First-principles data

Crystal  Symmetry  Case  Functional  Remark  Result
Ti3Nb3Ge4  C2  Sb(Ge) (site 2 of 3), 1 in 12  hybrid DFT (HSE06)  -  density of states within about 0.4 eV of the Fermi level 0.306 states/eV per atom
SrPdTe  I41md  (110) surface, 4.7 Å film  DFT (PBEsol)  -  ionization energy 3.84 eV
LaIrIn2  Cmcm  (001) surface, 12.2 Å film  DFT (PBEsol)  -  density of states within about 0.2 eV of the Fermi level 0.637 states/eV per atom
MgFePO5  P1  neutral H(i), 32-atom cell  SCAN  -  calculated widest gap near the Fermi level 1.155 eV; calculated gap between filled and empty levels 0.000 eV
hafnium triselenide  P2_1/m  two-dimensional crystal, 1 layer  HSE06+D3  -  electron affinity 4.60 eV
SnZnTe2  P6_3mc  two-dimensional crystal, 3 layers  rVV10  doubtful  work function 5.69 eV
Zn3Al4Ga  R-3m  -  MACE-MPA-0 (machine-learned potential)  -  shear modulus (Hill average) 15.91 GPa; Young's modulus (Hill average) 44.30 GPa; elastic constant C11 82.83 GPa; elastic constant C12 55.52 GPa; elastic constant C13 63.24 GPa; elastic constant C33 86.59 GPa
CsHO  Pnma  (110) surface, 9.2 Å film  WC  -  ionization energy 3.62 eV
Ca2Pd4CuAs3  P-4m2  -  BEEF-vdW  -  density of states within about 0.4 eV of the Fermi level 0.496 states/eV per atom
Rh3Ga4  R-3m  Au(Rh) (14-fold site), 1 in 12  DFT (r2SCAN)  -  lattice constant a 4.217 Å; lattice constant c 20.40 Å; mean distance from the doped site to its 14 nearest neighbours 2.794 Å; change in volume per atom 1.102 %
Fe2Pt3Ni (110)  P4/mmm  7.6 Å film  DFT (r2SCAN)  -  mean distance to the nearest neighbour 2.604 Å; distance between the film's outermost nuclei 5.749 Å; shortest distance between two atoms 2.562 Å
GaAl3P2As2  P3m1  (11-20) surface, 7.9 Å film  DFT-LDA  -  ionization energy 5.65 eV
HfTiTaPd  P4mm  -  hybrid DFT (HSE06)  -  density of states within about 0.4 eV of the Fermi level 0.695 states/eV per atom
CoSn4 (100)  P4/nbm  9.3 Å film  DFT-LDA  -  work function 4.43 eV
β-strontium cyanamide (10-10)  -  3.4 Å film  DFT (r2SCAN)  -  ionization energy 4.21 eV
Al5InGa2Te4Se4  Pm  -  r2SCAN+D3(BJ)  -  energy of formation -0.55 eV/atom
FeAg4Pd2Cu2  Cm  -  OFR2  -  density of states within about 0.4 eV of the Fermi level 0.477 states/eV per atom; spin polarisation near the Fermi level -41.76 %; largest spin moment on one atom 3.052 μB
V3Cr2Al2  R-3m  -  DFT (PBEsol)  -  elastic constant C13 96.57 GPa; elastic constant C33 280.7 GPa; elastic constant C44 66.20 GPa; largest spin moment on one atom 1.054 μB; Poisson's ratio (Hill average) 0.297; longitudinal speed of sound in a polycrystal 6.867 km/s
TaW2Mo (110)  F-43m  4.5 Å film  DFT (r2SCAN)  -  work function 4.51 eV
Ni2SiO4  Fd-3m  Re substituting for Si, 1 in 8  DD-r2SCANH  doubtful: the cells may be in different spin or electronic states, so their differences needn't come from the stated change  calculated widest gap near the Fermi level 2.315 eV; calculated gap between filled and empty levels 0.000 eV
PuIn3  Pm-3m  neutral v(In), 32-atom cell  DFT-LDA  -  density of states within about 0.4 eV of the Fermi level 1.728 states/eV per atom; net spin moment of the cell 0.000 μB; largest spin moment on one atom 5.182 μB
antimony trisulfide  -  two-dimensional crystal  DFT-LDA  -  electron affinity 4.22 eV
CaAg2GeSi  I4mm  neutral Ge(Si), 25-atom cell, from the pure elements  r2SCAN+SOC  -  defect formation energy -0.05 eV
manganese dioxide  Pnnm  neutral v(Mn), 24-atom cell  PBEsol+DMFT  -  largest lasting moment of a d shell in the paramagnet 2.794 μB; largest instantaneous moment of a d shell 3.042 μB
ZrIrGe  Pnma  -  DFT (PBEsol)  -  volume 16.5 Å³/atom
VCrMnSi  F-43m  -  OFR2  doubtful  net moment 0.50 μB/atom
MgTiCuIn  -  (110) film, about 11 Å thick  DFT (r2SCAN)  -  density of states within about 0.2 eV of the Fermi level 0.900 states/eV per atom
HfZrN2O (100)  I4mm  8.0 Å film  hybrid DFT (HSE06)  -  calculated smallest direct gap 3.905 eV
MgHg2Zn2Te5  R3m  (11-20) surface, 4.5 Å film  MS0  doubtful: it includes the strain energy of another functional's geometry  surface energy 0.19 J/m2
CrCoPt2  P4/mmm  Cu(Co), 1 in 8  SCAN+rVV10  -  density of states within about 0.4 eV of the Fermi level 0.777 states/eV per atom; spin polarisation near the Fermi level 20.15 %; net spin moment of the cell 40.02 μB; largest spin moment on one atom 3.103 μB
Ta5W  Cmmm  (010) surface, 20.8 Å film  DFT (PBEsol)  -  surface energy 2.65 J/m2
NdIrInGa4  P4/mmm  -  DFT (r2SCAN)  -  density of states within about 0.4 eV of the Fermi level 0.444 states/eV per atom; spin polarisation near the Fermi level 33.04 %; largest spin moment on one atom 2.808 μB